Computed values

formula, symmetry, case, method, result
GdAg2CrO4, P-3m1, -, r2SCAN+U shifted to the HSE06 gap, onset of direct absorption at 1 per μm 3.51 eV; computed onset above band gap 0.45 eV; onset of direct absorption at 10 per μm 3.58 eV; direct absorption at 589 nm 0.00 per μm; efficiency of an ideal solar cell 0.5 μm thick by direct absorption 1.0 %
monoclinic Cl6ErNa3, P21/c, -, r2SCAN+rVV10, nearest neighbours (Er–Cl) 2.59 Å; nearest neighbours (Na–Cl) 2.69 Å
NbCoRu, P63/mmc, 99Ru Mössbauer spectrum, r2SCAN, isomer shift against Ru metal (Ru) 0.06 mm/s; quadrupole coupling (Ru) -0.02 mm/s
tetragonal AlNiV2, P4/mmm, -, r2SCAN, mean Bader basin volume (V) 11.8 Å³; mean Bader basin volume (Ni) 17.8 Å³; mean Bader basin volume (Al) 10.2 Å³